DFT results

[HSE06 on r2SCAN geometries] InGaZnO₄ (amorphous, low density, 5.24 g/cm³), O atom (neighbours Ga at 1.82 Å (which has 3 O), Ga at 1.87 Å (4 O), Zn at 1.93 Å (4 O); 2.93 Å from the defect) at an O vacancy (charge +1; the missing O was bonded to 2 In and 1 Ga; nearest metals In at 2.4 Å, In at 2.5 Å, Ga at 3.1 Å, Ga at 3.1 Å and In at 3.5 Å) (remark: a learned potential made the glass; this form is never the stable one in HSE06): s-orbital spin population in the atom's PAW sphere = 0.005 electrons, spin-up minus spin-down p occupancy of the atom's PAW sphere = 0.052 electrons